r2SCAN meta-GGA gives MgZr4In5 [No. 123] a density of electronic states g(E) within roughly 0.2 eV on either side of the Fermi level of 0.517 states/eV per atom. BEEF-vdW gives Cd3Zn5Te8 [No. 160] (remark: doubtful: it includes the strain energy of another functional's geometry) a heat of formation of -0.44 eV per atom. EV93 predicts that YbLa2O4I [P4/mmm] (+3% biaxial strain in the (001) plane) (remark: 4f levels left out) has a computed direct band gap of 3.325 eV. r2SCAN meta-GGA gives Mn2CoGe [No. 216] (under an applied pressure of 8 GPa) (remark: doubtful: the cells may be in different spin or electronic states, so their differences needn't come from the stated change) a volumetric change of -12.69 %. r2SCAN meta-GGA predicts that In7GaSb8 [No. 115] (uniaxial [110] strain of +1.6%) has a V/N of 34.6 Å3/atom. WC gives VCo3B2 [No. 191] a density of electronic states g(E) within roughly 0.2 eV on either side of the Fermi level of 0.808 states/eV per atom. HSE06 hybrid DFT gives TiRu2Al5 [No. 10] (fixed TiNi2Al5 cell) a density of electronic states g(E) within roughly 0.2 eV on either side of the Fermi level of 0.463 states/eV per atom. MACE-MPA-0 (machine-learned potential) gives VTi2Si2C5 [P3m1] (on the lattice of NbTi2Si2C5) a K_0 of 129 GPa. DFT (PBEsol) predicts that HgMg2S2Se [No. 156] has a K_0 of 54 GPa. r2SCAN meta-GGA predicts that MgCd2Zn2O5 [No. 9] has a heat of formation of -1.69 eV per atom. HSE06 hybrid DFT predicts that Ag3CuSe2 [No. 155] has a computed bandgap energy of 0.45 eV. N12-SX predicts that L12 Pt3Ag [Pm-3m] has a computed bandgap energy of 0.00 eV.